Simulation summary

Q: What does r²SCAN ΔSCF on r²SCAN+rVV10 geometries give for an N atom (in C4H12N2Si; bonded to 2 C and Si) of the adsorbed product of the step O-SiH(NMe2)2* + H → O-Si(NMe2)2* + H2 (earlier: SiH(NMe2)3 binds at O-H and loses NMe2 as HNMe2) on hydroxylated α-cristobalite SiO$_{2}$(101) (single silanols, 4.9 OH/nm²) (coverage 0.61 × 10¹⁴ cm⁻²) (remark: not checked against measurements; the product may have lower forms)?
A: The core-level N 1s binding-energy shift (relative to N bonded to 2 C and Si in gaseous SiH(NMe2)3) is 0.38 eV, the initial-state part of the N 1s shift (relative to N bonded to 2 C and Si in gaseous SiH(NMe2)3) is 1.15 eV and the final-state (screening) part of the N 1s shift (relative to N bonded to 2 C and Si in gaseous SiH(NMe2)3) is -0.77 eV.

Task: estimate the B2GP-PLYP-D3(BJ)//ωB97X-D3(BJ) result for the gas-phase dissociative ionization e⁻ + Hf(CH2tBu)Cl3 → HfCl3⁺ + CH2tBu + 2 e⁻ (remark: not checked against measurements).
Answer: thermochemical threshold energy at 0 K 11.07 eV

Task: estimate the r²SCAN on r²SCAN+rVV10 geometries result for intact adsorbed H2S on bare a-InGaZnO$_{4}$ (coverage 0.86 × 10¹⁴ cm⁻²) (remark: one small patch, and a learned potential made the glass; at best metastable, as a reacted form is lower).
Answer: shift of the vacuum level by the adsorbate (relative to the adsorbate-free surface) -0.13 eV

Q: What does r²SCAN give for an isolated 1.04 nm thick (100) slab of RuAl (space group Pm-3m) (7 atomic planes, Al termination on each side, ordered H adsorption on the top surface at 5.6 atoms nm⁻²)?
A: The density of states at the Fermi level (per atom of the conductor) is 0.600 states/(eV atom).

Q: What does ωB97M-V//ωB97X-D3(BJ) give for gaseous Rh(CO) (name: carbonylrhodium) (remark: not checked against measurements; unsure, as CCSD(T) disagrees)?
A: The vertical electron affinity is 0.70 eV, the adiabatic electron affinity is 0.85 eV and the anion vertical detachment energy is 1.10 eV.

Task: estimate the LDA on r²SCAN+rVV10 geometries result for a Pca2_1 HfO$_{2}$ (001) slab in vacuum (6 cation layers) (polarization along the c axis, (1×2) surface cell, 1 O²⁻ added to the positive side and 1 removed from the negative side per 52 Å²) (remark: not checked against measurements).
Answer: surface energy (mean of both faces) 2.22 J/m², energy relative to the bulk monoclinic (P21/c) phase 654.4 meV per cation, energy of the crystal that it was cut from relative to the bulk monoclinic (P21/c) phase 48.6 meV per cation and vacuum level at the polarization's positive face minus that at its negative face -0.49 eV

Q: What does r²SCAN+rVV10//rev-vdW-DF2 give for HCO(a) → CH(a) + O(a) on the Mo(111) facet (remark: not checked against measurements)?
A: The reaction energy (each species adsorbed separately) is -1.58 eV.

Q: What does ωB97M(2) with measured sublimation enthalpies and rev-vdW-DF2's formation energy of the solid give for the overall reaction TaF$_{5}$(g) + (13/4) SiH$_{3}$N(CH$_{3}$)$_{2}$(g) = TaSi$_{2}$(s) + (5/4) SiF$_{4}$(g) + (13/4) CH$_{3}$NCH$_{2}$(g) + (13/2) H$_{2}$(g) (remark: the same calculation in ωB97M-V missed its lab check)?
A: The reaction enthalpy at 298 K is 1.40 eV.

Q: What does r²SCAN+rVV10 give for the reaction H* + H* → H2(g) (recombinative desorption) at neighbouring atoms of two dimers in one row (Si-H and Sn-H) on Si(001)-2x1:H (slab model with a 2.36 nm² lateral cell) (remark: not checked against measurements)?
A: The reaction energy (to the separated products) is 1.69 eV, the reaction energy (to the adsorbed products, before desorption) is 1.61 eV and the desorption energy of the gaseous product is 0.08 eV.

Task: estimate the ωB97M-V/SMD//B3LYP-D4 with no outer waters result for the aqueous conversion of [Zr(NO2)(OH)3(H2O)2] (distorted octahedral, singlet, ligand bound by 1 O) to [Zr(NO2)(OH)3(H2O)] (octahedral, singlet, ligand bound by 2 O) (balanced by liquid water; ligand, in any protonation state: nitrite) (remark: not checked against measurements).
Answer: standard Gibbs energy change at 25 °C -2.1 kJ/mol

Task: estimate the rev-vdW-DF2//r²SCAN+rVV10 result for W(CO)6 adsorbed on a full inhibitor layer of aniline (bound by aniline + OH* → C6H6N* + H2O; 4.5 per nm²), less one molecule per cell, on amorphous Al2O3 with 7.2 OH per nm² (1.11 nm² cell) (remark: not checked against measurements; one patch of a glass that a learned potential made; the slab has a lower form).
Answer: molecular adsorption energy (negative if bound) -0.42 eV

Q: What does ωB97X-D3(BJ) give for gaseous GeMe(NH2)3 (name: triamino(methyl)germane)?
A: The zero-point energy is 3.118 eV.